According to r2SCAN, the (010) face of orthorhombic PZT 50/50 (Pb₂ZrTiO₆) (Amm2, No. 38) (16.0 Å film) (remark: doubtful: it includes the strain energy of another functional's geometry) has a surface energy γ of 0.8 J m⁻².
At the PET-OMAD-S (machine-learned potential) level, the orthorhombic Mg₃NP (100) surface (Pnma, No. 62) (8.9 Å film) shows a surface energy γ of 1.1 J m⁻².
According to PBE+D4, the cubic CuGaAl (110) surface (F-43m, No. 216) (8.1 Å film) (remark: doubtful: it includes the strain energy of another functional's geometry) has a surface energy γ of 1.5 J m⁻².
At the MEAM (force field) level, the (001) surface of CoCu (Pmmn) (10.0 Å film) shows a surface energy γ of 1.5 J m⁻².
At the PBEsol+D3(BJ) level, the trigonal MgZn₃S₂Se₂ (11-20) surface (P3m1, No. 156) (10.0 Å film) (remark: doubtful: it includes the strain energy of another functional's geometry) shows a surface energy γ of 0.7 J m⁻².
At the PBE level, the (001) face of monoclinic magnesium metagermanate (MgGeO₃) (C2/m, No. 12) (17.8 Å film) shows a surface energy γ of 0.8 J m⁻².
At the PBE level, the orthorhombic FeCoNi (100) surface (Imm2, No. 44) (5.0 Å film) shows a surface energy γ of 2.3 J m⁻².
According to vdW-DF-C09, the B20 nickel monosilicide (001) surface (8.9 Å film) (remark: doubtful: it includes the strain energy of another functional's geometry) has a surface energy γ of 1.4 J m⁻².
At the PBEsol level, the rhombohedral CoCuSi₄ (11-20) surface (R-3m, No. 166) (7.7 Å film) shows a surface energy γ of 1.3 J m⁻².
At the PBEsol level, the rock-salt tin(II) selenide (110) surface (Fm-3m, No. 225) (14.7 Å film) shows a surface energy γ of 0.4 J m⁻².
At the SevenNet-0 (machine-learned potential) level, the hexagonal ordered Ta₀.₅Nb₀.₅C (11-20) surface (P-6m2, No. 187) (5.6 Å film) shows a surface energy γ of 2.0 J m⁻².
According to EAM (force field), the tetragonal TiAu₄ (110) surface (I4/m, No. 87) (9.1 Å film) has a surface energy γ of 1.2 J m⁻².